First-principles data

crystal & space group & method & remark & energy relative to the composition-weighted average of ZrTe$_{2}$ and TiTe$_{2}$ in their P$\bar{3}$m1 forms [meV per atom] \\
\hline
ordered Zr$_{0.5}$Ti$_{0.5}$Te$_{2}$ & #12 & r2SCAN+rVV10 & doubtful: it includes the strain energy of another functional's geometry & 14.90 \\